SrPb2S3 in P-3m1 was studied in MACE-MPA-0 (machine-learned potential), where its bulk modulus equals 49 GPa.

Nb3Co2Ga3 in P-62m was studied in PET-OMat-S (machine-learned potential), where its bulk modulus equals 155 GPa.

Within PBEsol, AlIn4Ir4B in C2/m is found to have a bulk modulus of 165 GPa.

Within PBEsol, ZnCa4 in I4/mmm is found to have a bulk modulus of 23 GPa.

Within PBEsol, In2Sr2O2Te3 in C2/m is found to have a bulk modulus of 40 GPa.

Within PBEsol, RhIrCaO6 in P312 is found to have a bulk modulus of 103 GPa.

Within PBEsol, RbMg4P2Bi in P4/mmm is found to have a bulk modulus of 26 GPa.

Cs4TeSe in P4/mmm was studied in vdW-DF-cx, where its bulk modulus equals 15 GPa.

Within HSE06, chalcopyrite zinc silicon nitride is found to have a bulk modulus of 216 GPa.

VNb2Mn3 in P4/mmm was studied in PBEsol, where its bulk modulus equals 244 GPa.

CuNiC4N4 in Cmcm was studied in PET-OMat-S+D3(BJ) (machine-learned potential), where its bulk modulus equals 50 GPa.

AlPS2TeSe in P1 (1 + 1 superlattice) was studied in PET-OMAD-S (machine-learned potential), where its bulk modulus equals 19 GPa.

ZrScLa2P4 in P2/m was studied in PET-OMAD-S (machine-learned potential), where its bulk modulus equals 91 GPa.

CaCuPtSi2 in I-4m2 was studied in PBEsol, where its bulk modulus equals 119 GPa.

MoHfSe3Te in P3m1 was studied in rev-vdW-DF2, where its bulk modulus equals 42 GPa.

VAg3S3Se in R3m was studied in MACE-MPA-0 (machine-learned potential), where its bulk modulus equals 15 GPa.

PbSnNb10 in C2/m was studied in PBEsol (remark: doubtful: it relaxed to a cell whose proportions differ from the given one's by over 8%), where its bulk modulus equals 173 GPa.

BaSrF2 in R-3m was studied in PET-MAD-S 1.6 (machine-learned potential), where its bulk modulus equals 35 GPa.

Within HSE06+D3(BJ), ThCdBr6 in C2/m is found to have a bulk modulus of 20 GPa.

Within MACE-MPA-0+D3(BJ) (machine-learned potential), LiNa2Sb in F-43m is found to have a bulk modulus of 35 GPa.

Within MACE-MPA-0 (machine-learned potential), ZnRbSbI6 in P312 is found to have a bulk modulus of 9 GPa.

AgCuBa2 in R3m was studied in PBEsol, where its bulk modulus equals 18 GPa.

CsClI6 in R-3m was studied in PBEsol, where its bulk modulus equals 10 GPa.

Within PET-MAD-S 1.6 (machine-learned potential), NbMoRhAl in P4mm (remark: doubtful: the cell is unstable against strain in DFT) is found to have a bulk modulus of 187 GPa.

Al2Ga2InN5 in Imm2 was studied in PBEsol, where its bulk modulus equals 181 GPa.

HgLiI3 in C2/m was studied in PET-OMat-S (machine-learned potential), where its bulk modulus equals 11 GPa.

Within PET-OMat-S (machine-learned potential), Cr10WRe in C2/m is found to have a bulk modulus of 227 GPa.

Hf2PbGeO8 in Cmmm was studied in PET-MAD-S 1.6 (machine-learned potential), where its bulk modulus equals 206 GPa.

Ag5Ti in P4/mmm was studied in MACE-MPA-0 (machine-learned potential), where its bulk modulus equals 87 GPa.

Be2NaRbP2 in P4mm was studied in PBEsol, where its bulk modulus equals 28 GPa.

GaYTe2 in Amm2 was studied in r2SCAN, where its bulk modulus equals 55 GPa.

Sn3MgO4 in Pmm2 was studied in rVV10, where its bulk modulus equals 32 GPa.